| compound | symmetry | system | theory | remark | result |
|---|---|---|---|---|---|
| cubic ordered Ge0.5Si2.5N4 | F-43m | neutral Ge-on-Si antisite (Ge_{Si}) (6-fold site), 28-atom simulation cell, with respect to the elemental phases | rSCAN | doubtful: it includes the strain energy of another functional's geometry | E_f 2.8 eV |
| α-MgCl2 | - | neutral O interstitial (O_{i}), 36-atom supercell at +2% equibiaxial strain parallel to (0001), Cl-rich growth conditions | PBE+D3(BJ) | - | E_f 0.5 eV |
| GaGeTe | - | neutral Ge-on-Te antisite (Ge_{Te}) in a sheet, 24-atom host supercell | hybrid DFT (HSE06) | doubtful | E_vac − E_VBM 5.2 eV |
| monoclinic In4BAs2Sb3 | Cm | neutral In monovacancy (V_{In}) (next to 1 As and 3 Sb), 30-atom host supercell | DFT (r2SCAN) | - | electronic DOS in a window of about ±0.4 eV centered on the Fermi energy 0.214 states/eV per atom |
| monoclinic BiSbTe3 | P21/m | - | SCAN | doubtful: the gap is so narrow that the bands may be crossed or inverted | computed E_g 0.1 eV |
| monoclinic MgGeO3 | Cm | Ga-for-Ge substitution (Ga_{Ge}) (6-fold site), 16.7% Ga-doped | DFT (PBEsol) | - | unit-cell parameter a 12.65 angstrom; unit-cell parameter b 2.988 angstrom; lattice constant c 5.952 angstrom; average nearest-neighbor distance at the 6-coordinate dopant site 2.037 angstrom; relative change in mean atomic volume 1.065 % |
| luzonite-type InGa3P4 | P-43m | - | DFT (PBEsol) | doubtful | static dielectric constant 13 |
| tetragonal ordered In0.25Ga0.25Al0.5N | P-42m | Pb-for-Ga substitution (Pb_{Ga}), 1 out of 4 | WC | doubtful: it includes the strain energy of another functional's geometry | ΔE_sub 3.6 eV |
| orthorhombic ordered Sn0.5Si0.5O2 | Cmmm | neutral O monovacancy (V_{O}) (4-fold site), 24-atom simulation cell, with respect to the elemental phases | DFT (PBEsol) | - | E_f 3.6 eV |
| tetragonal ordered Hf0.5Zr0.5GeO4 | I-4 | neutral Ge monovacancy (V_{Ge}) (site 1 of 2), 24-atom simulation cell, with respect to the elemental phases | PET-OMat-S (machine-learned potential) | - | E_f 10.4 eV |
| monoclinic TiVSi4 (010) | P21/m | thickness t = 5.3 Å | DFT (PBEsol) | doubtful: it includes the strain energy of another functional's geometry | surface energy per unit area 1.8 J/m² |
| trigonal NbMoSSe3 | P3m1 | P-for-S substitution (P_{S}), 1 out of 4 | GFN1-xTB (tight binding) | doubtful: it relaxed to a cell whose proportions differ from the given one's by over 8% | electronic DOS in a window of about ±0.4 eV centered on the Fermi energy 0.426 states/eV per atom |